HgInGaSe2S2 [C2]; r²SCAN; net magnetic moment μ 0.0 μB/atom
Cu3Ta2O8 [P-1]; GGA-PBEsol (remark: the magnetic order is undecided); net magnetic moment μ 0.1 μB/atom
Hf5Ta3N12 [R-3]; r²SCAN; net magnetic moment μ 0.0 μB/atom
Ho16Ga31Sb [Cm]; HSE (remark: 4f moments left out); net magnetic moment μ 0.0 μB/atom
TiFeIr2 [Fm-3m]; r²SCAN; net magnetic moment μ 1.1 μB/atom
CuCdGeO4 [Imma]; HSE (remark: the magnetic order is undecided); net magnetic moment μ 0.1 μB/atom
ZrSi (zirconium monosilicide) [Cmmm]; r²SCAN; net magnetic moment μ 0.0 μB/atom
SrLa2Co2ThO8 [P4/nbm]; HSE; net magnetic moment μ 0.0 μB/atom
Ca3Zn4Ga7 [Immm]; r²SCAN; net magnetic moment μ 0.0 μB/atom
Nb2Fe2GeSi [Pmc21]; r²SCAN; net magnetic moment μ 0.0 μB/atom
Ti2CrCo3Sb3 [Imm2]; GGA-PBEsol; net magnetic moment μ 0.2 μB/atom
Gd2Co2I [P63/mmc]; r²SCAN (remark: the magnetic order is undecided); net magnetic moment μ 0.0 μB/atom
WPN [P63mc]; HSE; net magnetic moment μ 0.0 μB/atom
HfGeO4 [I41/a]; r2SCAN0; net magnetic moment μ 0.0 μB/atom
Pt2AuAl [P4/nmm]; r²SCAN; net magnetic moment μ 0.0 μB/atom
W2N3 (ditungsten trinitride) [Cm]; r²SCAN; net magnetic moment μ 0.0 μB/atom
wollastonite-type calcium metagermanate; r²SCAN; net magnetic moment μ 0.0 μB/atom
Sr4CaO5 [P2/m]; r²SCAN; net magnetic moment μ 0.0 μB/atom
Ca6SnO8 [Fm-3m]; HSE; net magnetic moment μ 0.0 μB/atom
LiYb6Cu22 [Fm-3m]; r²SCAN; net magnetic moment μ 0.0 μB/atom
PtMo2O8 [Pnnm]; HSE; net magnetic moment μ 0.0 μB/atom
Mg11Mo12O48 [C2/m]; r2SCAN+U; net magnetic moment μ 0.0 μB/atom
Tl3InZr2O10 [Pmn21]; r²SCAN; net magnetic moment μ 0.0 μB/atom
K3YIr6O19 [R3]; r²SCAN; net magnetic moment μ 0.0 μB/atom